| crystal | case | theory | remark | result |
|---|---|---|---|---|
| sapphire (aluminum(III) oxide) | substitutional Ca impurity at the Al site (CaAl), net magnetization 3 μB (q = +2), 2 μB (q = +1) | HISS | the spin is unsure; from an extrapolated curve; such barriers missed their lab check, and real ones can be far lower | Marcus barrier for hole capture in charge state +1 0.15 eV |
| cation-codoped polar orthorhombic ZrO2 containing La (6.25% of cation sites) and Ta (6.25% of cation sites) | stress-free, Zr28La2Ta2O64 SQS supercell, one configuration | LDA | not checked against measurements | cell parameter a 5.230 Å; b lattice parameter 5.052 Å; c-axis lattice parameter 5.063 Å |